DFT results

Compound  Space group  Functional  Result
Ti2RuIn  P4/mmm  r2SCAN  average Bader volume per Ti atom 11.2 Å3; average Bader volume per Ru atom 21.0 Å3; average Bader volume per In atom 24.3 Å3
orthorhombic AgRuO$_{3}$  Pmmm  r2SCAN  average Bader volume per Ag atom 17.1 Å3; average Bader volume per Ru atom 10.2 Å3; average Bader volume per O atom 10.9 Å3
C12H17NS  P21  r²SCAN+rVV10  average Bader volume per C atom 9.6 Å3; average Bader volume per H atom 6.7 Å3; average Bader volume per N atom 13.2 Å3; average Bader volume per S atom 25.5 Å3
monoclinic PdAg$_{4}$Sn  C2/m  r2SCAN  average Bader volume per Pd atom 18.1 Å3; average Bader volume per Ag atom 17.2 Å3; average Bader volume per Sn atom 19.2 Å3
orthorhombic Sr$_{3}$SiP$_{4}$  Pnma  r2SCAN  average Bader volume per Sr atom 19.7 Å3; average Bader volume per Si atom 10.5 Å3; average Bader volume per P atom 31.8 Å3
Ag2In8Sn  P-1  r2SCAN  average Bader volume per Ag atom 21.1 Å3; average Bader volume per In atom 25.6 Å3; average Bader volume per Sn atom 29.4 Å3
monoclinic Sr$_{2}$Zn(OH)$_{6}$ (strontium hexahydroxozincate)  P2$_{1}$/c  r2SCAN  average Bader volume per Sr atom 16.2 Å3; average Bader volume per Zn atom 9.2 Å3; average Bader volume per O atom 14.8 Å3; average Bader volume per H atom 2.1 Å3
cubic Y$_{3}$InB  Pm-3m  r2SCAN  average Bader volume per Y atom 18.4 Å3; average Bader volume per In atom 50.1 Å3; average Bader volume per B atom 23.4 Å3
SrMg2Pt  Cmcm  r2SCAN  average Bader volume per Sr atom 22.0 Å3; average Bader volume per Mg atom 13.9 Å3; average Bader volume per Pt atom 49.9 Å3
orthorhombic LaRhSn$_{2}$  Cmcm  r2SCAN  average Bader volume per La atom 23.2 Å3; average Bader volume per Rh atom 23.0 Å3; average Bader volume per Sn atom 25.6 Å3
orthorhombic Zr$_{2}$Cu$_{3}$Zn$_{9}$  Cmcm  r2SCAN  average Bader volume per Zr atom 15.4 Å3; average Bader volume per Cu atom 14.1 Å3; average Bader volume per Zn atom 14.4 Å3
Na4Ra3Sb4  Immm  r²SCAN+rVV10  average Bader volume per Na atom 10.4 Å3; average Bader volume per Ra atom 35.9 Å3; average Bader volume per Sb atom 56.6 Å3